Computed values

Crystal, Space group, Case, Functional, "Migration barrier for interstitial H in all three directions, by a learned potential [eV]"
Pd9B, P-31m, "ion: H, by: interstitial, directions: 3", a learned potential (on structures that it relaxed and DFT didn't), 0.28